At the r²SCAN+D4 level, Bi₄GeTe₄ [P-3m1] shows a mean surface energy of the equilibrium shape of 0.30 J/m², a share of the equilibrium shape on its main form of face of 52 %, a flatness of the equilibrium shape of 2.38, an elongation of the equilibrium shape of 1, a sphericity of the equilibrium shape of 0.80 and a formation energy of a 5 nm particle of -0.053 eV per atom.
According to r2SCAN, Sr₄InO₅ [I4] has a density of 5.39 g/cm³, an energy above competing phases of 125 meV/atom, a cohesive energy of 4.96 eV/atom and a states at Fermi level of 0.14 per eV per atom.
According to r2SCAN, Ta₂CoNiGe₂ [Pmn2₁] has a density of 12.41 g/cm³, an energy above competing phases of 64 meV/atom, a cohesive energy of 5.91 eV/atom and a states at Fermi level of 0.39 per eV per atom.
According to r²SCAN+D4, α-gallium germanium telluride has a volume of 28 Å³ per atom.
At the r²SCAN+rVV10 level, PdSnTe₃ [Pnma] shows a shear modulus of 13 GPa and a Young's modulus of 34 GPa.
At the r²SCAN+rVV10 level, In₂HfTe₄ [P-3m1] shows a volume of 34 Å³ per atom.
At the r²SCAN+U level, ZnNiGeO₄ [Imma] shows a shear modulus of 82 GPa and a Young's modulus of 216 GPa.
According to r²SCAN+U, Mn15O16 [Immm] (remark: the magnetic order is undecided) has a largest atomic moment of 4.24 μB, a magnetisation of 0.17 T and a lead of parallel spins over the best other order of -57 meV per magnetic atom.
According to HSE06, GdLu₂H₃O₃ [Pnma] has a calculated least direct gap of 4.45 eV and a calculated band gap with spin-orbit coupling of 3.87 eV.
At the r2SCAN level, Bi4MgO9 [P2/c] shows a depth of the self-trapped hole's level of 0.75 eV and a hole self-trapping energy of 0.26 eV.
At the r²SCAN+rVV10 level, Cs₂K₂MgIn₂As₄ [Pban] shows a net moment of 0.0 μB per atom.
According to r2SCAN, the neutral Vac_N defect in CoV₃N₄ [P6₃/mmc] has a change of the net moment by a vacancy of 0.49 μB.